Relaxed structures from a DFT study of Mg on Al's site at the Al core of the 90° Shockley partial in AlAs (F-43m)

They can include metastable forms and reference structures, such as a clean host or a free molecule. Learned potentials proposed many of the starting structures, and made any amorphous part.

The defect in the dipole's cell (Al287As288Mg, charge -1), relaxed in r2SCAN:
576
Lattice="19.6482 -19.728 0.0167 22.0094 19.728 -0.0284 0 0 16.0645" pbc="T T T"
As 20.426 -16.852 0.012
Al 22.723 -16.007 0.02
As 22.627 -13.547 0.011
Al 18.008 -12.731 0.009
As 10.991 -10.264 0.02
As 17.978 -10.267 0.005
Al 20.301 -9.447 0.004
As 20.342 -6.984 0.003
As 27.23 -7.005 0.001
Al 22.661 -6.16 0.001
Al 29.539 -6.223 0.021
As 29.606 -3.753 0.017
As 22.798 -3.696 -0.002
Al 18.216 -2.868 -0.002
Al 1.097 0.416 0.02
Al 7.895 0.417 0.014
As 35.472 2.832 0.008
As 21.201 2.876 -0.006
Al 23.528 3.716 -0.007
Al 37.799 3.711 -0.015
Al 16.688 3.753 -0.003
As 30.653 6.121 0.038
As 16.757 6.196 0.007
As 23.639 6.173 -0.001
Al 19.051 7.001 0
Al 25.968 6.995 0.005
Al 32.991 6.98 0.002
As 12.157 9.419 -0.011
As 19.068 9.452 0.007
As 26.004 9.455 0.001
Al 14.458 10.211 0.027
Al 21.368 10.284 -0.004
Al 28.329 10.301 0.01
As 21.322 12.742 -0.007
As 28.307 12.76 -0.009
Al 16.721 13.479 -0.003
Al 23.632 13.574 -0.014
As 23.488 16.031 -0.008
Al 18.882 16.829 -0.022
Al 8.636 -6.124 0.051
As 8.584 -3.712 0.108
As 3.42 -0.414 0.072
Al 30.637 3.64 0.099
As 14.431 12.659 0.073
Al 31.921 -3.024 0.229
Al 13.972 0.607 0.246
As 32.476 -0.614 0.743
Al 11.638 0.594 1.345
As 34.775 -0.619 1.749
As 12.29 -3.574 1.868
As 28.854 -0.476 1.942
Al 24.377 0.429 1.933
As 10.97 2.926 1.917
As 16.972 -16.841 2.014
Al 19.289 -16.013 2.019
As 19.172 -13.555 2.015
As 26.061 -13.515 1.993
Al 14.48 -12.756 2.018
Al 21.484 -12.73 2.017
As 14.477 -10.275 2.011
As 21.45 -10.271 2.011
As 28.337 -10.28 1.997
Al 30.652 -9.533 2.009
Al 9.838 -9.408 2.044
Al 16.814 -9.444 2.015
Al 23.758 -9.449 2.01
As 30.643 -7.096 2.015
As 16.861 -6.975 2.018
As 23.791 -6.99 2.007
As 9.861 -6.933 2.043
Al 19.197 -6.157 2.012
Al 26.1 -6.189 2.005
Al 12.2 -6.057 1.956
As 5.035 -3.656 2.022
As 19.338 -3.695 2.016
As 26.2 -3.725 1.999
Al 35.149 -3.051 2.017
Al 21.675 -2.859 2.002
Al 28.505 -2.936 2.016
Al 14.716 -2.819 1.991
As 22.029 -0.409 1.985
Al 4.641 0.418 2.048
Al 17.549 0.408 2.031
Al 39.315 0.434 1.971
As 4.226 2.873 1.998
As 17.774 2.87 2.006
As 24.699 2.878 1.991
Al 34.199 3.591 2.019
Al 20.073 3.706 2.007
Al 27.064 3.685 2.002
Al 6.488 3.765 1.967
Al 13.235 3.783 1.968
As 34.15 6.085 2.001
As 13.297 6.222 2.004
As 20.183 6.165 2.009
As 27.144 6.152 2.009
Al 8.714 7.005 1.957
Al 15.603 6.981 2.014
Al 22.49 7.003 2.008
Al 29.488 6.971 2.049
As 15.613 9.426 2.032
As 22.525 9.464 2.007
As 29.517 9.453 2.02
Al 17.907 10.249 2.015
Al 24.843 10.299 2.006
As 17.867 12.704 2.016
As 24.815 12.762 1.999
Al 20.157 13.547 2.002
Al 27.14 13.611 1.999
As 20.025 16.006 1.992
Al 22.313 16.85 1.991
As 21.976 19.306 1.991
Al 32.934 -6.315 2.122
Al 7.386 -2.806 2.063
As 15.277 -0.42 2.061
As 7.021 -0.349 2.17
As 31.766 2.784 2.154
As 32.89 -3.877 2.265
Al 31.082 0.413 2.476
As 11.796 -0.385 3.671
Al 11.208 -2.76 3.926
As 38.107 -0.423 3.92
Al 27.706 0.416 3.898
Al 35.734 0.417 3.887
Al 9.863 3.77 3.947
As 20.441 -16.85 4.024
Al 22.747 -16.026 4.026
As 15.677 -13.564 4.021
As 22.627 -13.566 4.022
Al 18.006 -12.738 4.021
Al 24.925 -12.741 4.016
As 10.999 -10.285 4.042
As 17.981 -10.276 4.017
As 24.882 -10.288 4.016
Al 20.302 -9.452 4.018
Al 27.188 -9.501 4.008
Al 13.32 -9.398 4.014
As 27.186 -7.059 4.014
As 20.347 -6.992 4.014
As 13.348 -6.911 3.995
Al 29.501 -6.347 4.023
Al 22.661 -6.162 4.012
Al 15.705 -6.12 4.026
Al 8.694 -6.001 4.035
As 29.492 -3.924 4.007
As 36.279 -3.775 4.05
As 15.821 -3.655 4.038
As 22.794 -3.702 4.007
Al 3.8 -2.872 4.021
Al 25.109 -2.88 4.004
Al 18.197 -2.85 4.022
As 3.44 -0.418 4.017
As 25.407 -0.423 3.975
Al 1.123 0.422 3.999
Al 14.092 0.387 4.034
Al 20.926 0.423 4.026
As 28.216 2.84 4.032
As 14.329 2.862 3.963
As 21.216 2.877 4.011
As 35.45 2.859 4.008
As 7.559 3.013 3.999
Al 16.625 3.684 4.005
Al 23.542 3.714 4.003
Al 37.795 3.703 3.987
As 16.725 6.144 4.02
As 9.856 6.221 3.959
As 23.654 6.177 4.011
Al 12.154 7.004 4.006
Al 19.027 6.971 4.015
Al 25.982 7.009 4.014
Al 32.995 6.96 4.021
As 12.149 9.444 4.016
As 19.057 9.429 4.018
As 26.027 9.48 4.012
Al 14.463 10.2 4.047
Al 21.358 10.272 4.015
Al 28.359 10.333 4.02
As 21.318 12.731 4.009
As 28.364 12.817 4.007
Al 16.721 13.495 4.033
Al 23.626 13.564 4.004
As 23.498 16.021 3.995
Al 18.876 16.85 3.989
As 8.721 -3.486 4.058
As 18.588 -0.408 4.078
Al 30.623 3.632 4.149
As 30.649 6.112 4.082
As 14.448 12.637 4.09
Al 31.702 -3.049 4.267
Al 8.035 0.608 4.259
As 31.191 -0.629 4.801
Al 10.358 0.598 5.375
As 28.879 -0.622 5.779
As 34.801 -0.482 5.927
Al 39.3 0.421 5.936
As 10.979 2.931 5.935
As 16.957 -16.851 6.024
Al 19.282 -16.024 6.031
As 19.164 -13.564 6.031
As 26.06 -13.526 6.037
Al 14.515 -12.72 6.03
Al 21.48 -12.745 6.031
As 14.496 -10.252 6.017
As 21.442 -10.284 6.028
As 28.337 -10.283 6.017
Al 23.748 -9.458 6.021
Al 30.647 -9.514 6.042
Al 9.834 -9.399 6.042
Al 16.83 -9.438 6.024
As 16.878 -6.978 6.018
As 23.774 -7.003 6.023
As 9.847 -6.91 6.039
Al 19.209 -6.158 6.022
Al 26.085 -6.219 6.024
Al 12.195 -6.057 6.02
As 26.161 -3.765 6.021
As 5.007 -3.695 6.029
As 19.355 -3.701 6.016
As 12.26 -3.57 6.018
Al 28.468 -3.043 6.004
Al 21.687 -2.864 6.019
Al 35.12 -2.948 6.037
Al 7.327 -2.809 6.031
As 22.047 -0.416 6.026
Al 24.361 0.441 6.003
As 4.213 2.874 6.027
As 17.751 2.865 6.018
As 24.685 2.889 6.019
Al 6.487 3.75 6.032
Al 13.266 3.719 5.979
Al 20.064 3.695 6.015
Al 27.036 3.709 6.018
As 13.292 6.174 6
As 20.177 6.157 6.022
As 27.136 6.171 6.028
As 34.2 6.156 6.026
Al 8.715 6.997 5.979
Al 15.594 6.966 6.029
Al 22.488 6.993 6.018
As 22.522 9.454 6.021
As 29.512 9.47 6.037
Al 17.91 10.236 6.027
Al 24.84 10.285 6.02
As 17.878 12.687 6.028
As 24.804 12.745 6.013
Al 20.162 13.554 6.016
Al 27.128 13.58 6.013
As 20.039 16.018 5.998
Al 22.333 16.858 6.003
As 22.001 19.318 5.975
As 30.641 -7.072 6.052
Al 32.942 -6.307 6.109
Al 14.672 -2.795 6.06
As 6.748 -0.408 6.102
Al 4.474 0.408 6.066
Al 17.382 0.417 6.071
Al 34.276 3.696 6.051
Al 29.478 6.993 6.065
As 15.611 9.415 6.051
As 32.905 -3.865 6.196
As 14.999 -0.347 6.183
As 31.943 2.834 6.174
Al 32.591 0.455 6.489
As 10.222 -0.405 7.678
Al 10.843 -2.786 7.932
Al 27.945 0.421 7.915
Al 35.96 0.397 7.887
As 20.432 -16.853 8.042
Al 22.735 -16.027 8.049
As 15.679 -13.556 8.041
As 22.63 -13.562 8.039
Al 18.008 -12.731 8.042
Al 24.92 -12.7 8.029
As 10.995 -10.272 8.05
As 17.979 -10.268 8.038
As 24.895 -10.249 8.03
Al 27.208 -9.463 8.024
Al 13.329 -9.425 8.029
Al 20.301 -9.447 8.035
As 13.378 -6.955 8.003
As 20.343 -6.984 8.036
As 27.23 -7.006 8.033
Al 22.662 -6.16 8.034
Al 15.725 -6.147 8.027
As 29.605 -3.754 8.05
As 36.273 -3.8 8.022
As 8.522 -3.667 8.036
As 15.874 -3.692 8.017
As 22.799 -3.695 8.031
Al 18.226 -2.868 8.027
Al 25.119 -2.866 8.023
As 18.591 -0.424 8.024
As 25.565 -0.419 7.952
As 38.259 -0.435 7.974
Al 1.101 0.415 8.048
Al 20.906 0.425 8.013
As 35.473 2.831 8.042
As 7.624 2.877 8.012
As 21.203 2.877 8.027
As 28.246 2.86 8.004
As 14.41 3.012 8.012
Al 23.529 3.717 8.025
Al 37.8 3.71 8.017
Al 9.881 3.758 7.95
Al 16.691 3.755 8.029
As 9.853 6.205 7.982
As 16.759 6.198 8.038
As 23.64 6.175 8.032
Al 12.16 6.972 8.01
Al 19.054 7.003 8.033
Al 25.969 6.996 8.038
Al 32.992 6.974 8.034
As 12.155 9.414 8.021
As 19.071 9.455 8.038
As 26.003 9.458 8.035
Al 21.371 10.287 8.03
Al 28.331 10.292 8.048
As 21.327 12.746 8.025
As 28.301 12.754 8.033
Al 16.72 13.479 8.029
Al 23.638 13.574 8.026
As 23.515 16.032 8.013
Al 18.88 16.828 8.007
Al 29.539 -6.224 8.054
Al 8.619 -6.12 8.051
Al 3.827 -2.864 8.061
As 3.434 -0.416 8.109
Al 7.924 0.396 8.077
Al 30.637 3.639 8.132
As 30.653 6.12 8.072
Al 14.456 10.209 8.06
As 14.43 12.657 8.105
Al 31.92 -3.023 8.262
Al 13.98 0.612 8.282
As 32.475 -0.614 8.776
Al 11.653 0.598 9.393
As 34.776 -0.619 9.783
As 12.305 -3.577 9.862
As 16.974 -16.842 10.044
Al 19.291 -16.014 10.05
As 19.172 -13.556 10.046
As 26.061 -13.52 10.02
Al 21.484 -12.731 10.042
As 14.477 -10.275 10.045
As 21.45 -10.272 10.04
As 28.337 -10.282 10.028
Al 30.652 -9.533 10.041
Al 16.814 -9.444 10.047
Al 23.758 -9.449 10.042
As 30.643 -7.097 10.047
As 23.79 -6.991 10.04
As 9.857 -6.924 10.043
Al 19.196 -6.157 10.045
Al 26.099 -6.189 10.037
Al 12.201 -6.058 9.977
As 19.339 -3.695 10.05
As 26.2 -3.725 10.032
Al 35.148 -3.052 10.049
Al 21.675 -2.859 10.035
Al 28.504 -2.936 10.049
Al 14.726 -2.818 10.004
As 28.853 -0.476 9.974
As 22.03 -0.409 10.018
Al 24.378 0.429 9.966
Al 39.318 0.433 9.999
As 4.225 2.867 10.036
As 10.971 2.928 9.95
As 17.775 2.87 10.038
As 24.7 2.878 10.023
Al 20.074 3.706 10.04
Al 27.064 3.685 10.034
Al 6.487 3.759 9.994
Al 13.236 3.785 10
As 34.15 6.085 10.035
As 13.297 6.224 10.036
As 20.183 6.166 10.041
As 27.145 6.152 10.041
Al 8.714 7.003 9.99
Al 15.604 6.981 10.046
Al 22.491 7.004 10.041
As 22.527 9.465 10.04
Al 17.908 10.25 10.047
Al 24.845 10.3 10.044
As 17.867 12.704 10.047
As 24.816 12.762 10.038
Al 20.158 13.547 10.035
As 20.027 16.006 10.015
Al 22.316 16.848 10.015
As 21.98 19.305 10.017
Al 14.48 -12.756 10.051
Al 9.836 -9.402 10.06
As 16.86 -6.975 10.051
As 5.043 -3.657 10.081
Al 7.398 -2.803 10.099
As 15.282 -0.42 10.094
Al 4.644 0.412 10.1
Al 17.552 0.409 10.064
Al 34.2 3.59 10.053
Al 29.488 6.973 10.084
As 15.613 9.427 10.063
As 29.517 9.455 10.057
Al 27.142 13.61 10.051
Al 32.934 -6.316 10.155
As 7.024 -0.347 10.215
As 31.767 2.783 10.186
As 32.89 -3.877 10.297
Al 31.082 0.413 10.51
As 11.796 -0.395 11.703
Al 11.22 -2.784 11.918
Al 27.706 0.417 11.93
Al 35.738 0.417 11.919
As 22.624 -13.555 12.048
Al 24.928 -12.743 12.048
As 24.884 -10.29 12.047
Al 20.302 -9.453 12.049
Al 27.188 -9.5 12.04
Al 13.316 -9.393 12.045
As 27.186 -7.058 12.046
As 20.345 -6.992 12.047
As 13.34 -6.905 12.025
Al 22.66 -6.162 12.045
Al 8.716 -5.981 12.044
As 29.493 -3.925 12.039
As 22.792 -3.702 12.041
As 8.814 -3.512 11.99
Al 25.108 -2.88 12.037
As 25.407 -0.423 12.008
As 38.112 -0.423 11.95
Al 1.124 0.421 12.029
As 14.328 2.86 11.995
As 21.216 2.876 12.044
As 35.451 2.859 12.04
As 7.568 3.034 12.021
Al 16.623 3.683 12.037
Al 23.542 3.713 12.035
Al 37.796 3.703 12.019
Al 9.87 3.778 11.983
As 9.86 6.228 11.992
As 23.654 6.176 12.043
Al 12.157 7.008 12.039
Al 19.026 6.97 12.047
Al 25.983 7.01 12.046
As 12.151 9.447 12.048
As 19.055 9.427 12.05
As 26.03 9.479 12.046
Al 21.356 10.27 12.048
As 21.315 12.729 12.042
Al 23.624 13.564 12.044
As 23.479 16.02 12.019
Al 18.879 16.849 12.017
As 20.437 -16.85 12.055
Al 22.737 -16.011 12.054
As 15.677 -13.563 12.053
Al 18.006 -12.737 12.053
As 10.993 -10.273 12.068
As 17.98 -10.275 12.05
Al 29.501 -6.346 12.054
Al 15.699 -6.118 12.056
As 36.281 -3.775 12.08
As 15.812 -3.652 12.066
Al 3.783 -2.882 12.092
Al 18.191 -2.85 12.054
As 3.433 -0.418 12.062
As 18.588 -0.409 12.111
Al 14.087 0.385 12.066
Al 20.925 0.422 12.059
As 28.216 2.84 12.064
As 16.725 6.143 12.051
As 30.65 6.113 12.115
Al 32.993 6.969 12.051
Al 14.465 10.2 12.079
Al 28.359 10.35 12.056
As 14.449 12.638 12.122
As 28.374 12.832 12.051
Al 16.722 13.495 12.064
Al 30.624 3.632 12.182
Al 31.703 -3.049 12.3
Al 8.002 0.629 12.331
As 31.191 -0.629 12.834
Al 10.345 0.586 13.407
As 28.879 -0.622 13.811
As 28.338 -10.279 14.049
As 14.492 -10.248 14.049
As 12.253 -3.563 14.05
Al 28.468 -3.043 14.036
As 34.804 -0.483 13.958
Al 24.36 0.441 14.035
Al 39.302 0.421 13.969
As 10.979 2.925 13.969
Al 13.263 3.716 14.012
Al 20.061 3.692 14.047
As 13.293 6.173 14.033
Al 8.715 7.001 14.011
As 24.796 12.727 14.047
Al 20.16 13.553 14.048
Al 27.105 13.608 14.047
As 20.033 16.017 14.03
Al 22.326 16.856 14.034
As 21.999 19.318 14.008
As 16.955 -16.851 14.057
Al 19.28 -16.024 14.063
As 19.164 -13.563 14.064
As 26.061 -13.525 14.069
Al 14.514 -12.716 14.062
Al 21.478 -12.741 14.062
As 21.442 -10.281 14.059
Al 23.75 -9.459 14.052
Al 30.648 -9.512 14.075
Al 9.833 -9.383 14.073
Al 16.827 -9.435 14.057
As 30.642 -7.071 14.084
As 16.871 -6.974 14.051
As 23.775 -7.004 14.055
As 9.843 -6.9 14.073
Al 32.943 -6.306 14.141
Al 19.205 -6.158 14.054
Al 26.085 -6.218 14.056
Al 12.188 -6.047 14.055
As 26.161 -3.765 14.053
As 4.952 -3.699 14.07
As 19.347 -3.7 14.05
Al 21.682 -2.865 14.052
Al 35.124 -2.949 14.069
Mg 7.391 -2.793 14.059
Al 14.659 -2.797 14.093
As 22.046 -0.417 14.059
As 6.683 -0.32 14.133
Al 17.378 0.415 14.103
Al 4.45 0.469 14.105
As 4.194 2.921 14.059
As 17.748 2.863 14.051
As 24.685 2.888 14.051
Al 6.489 3.748 14.064
Al 27.036 3.709 14.05
Al 34.276 3.7 14.083
As 20.173 6.153 14.054
As 27.137 6.171 14.061
As 34.198 6.162 14.057
Al 15.594 6.965 14.062
Al 22.484 6.987 14.05
Al 29.477 6.998 14.097
As 15.61 9.414 14.084
As 22.515 9.445 14.053
As 29.513 9.474 14.068
Al 17.909 10.234 14.059
Al 24.832 10.276 14.052
As 17.877 12.686 14.06
As 32.908 -3.865 14.228
As 14.997 -0.35 14.213
As 31.944 2.834 14.206
Al 32.593 0.455 14.52
As 10.196 -0.415 15.711
Al 27.946 0.421 15.947
Al 35.961 0.398 15.919
As 13.372 -6.949 16.039
Al 10.839 -2.799 15.991
As 25.565 -0.419 15.984
As 38.26 -0.434 16.007
Al 20.904 0.424 16.045
As 28.247 2.861 16.036
As 14.407 3.008 16.045
Al 9.884 3.768 15.981
As 9.858 6.214 16.014
Al 12.163 6.977 16.041
As 15.679 -13.555 16.073
Al 24.922 -12.699 16.062
As 24.896 -10.248 16.063
Al 27.209 -9.461 16.057
Al 13.325 -9.419 16.063
Al 15.719 -6.143 16.062
As 36.275 -3.8 16.057
As 15.86 -3.688 16.057
Al 3.798 -2.872 16.057
Al 25.119 -2.866 16.055
As 18.589 -0.425 16.057
As 7.629 2.902 16.056
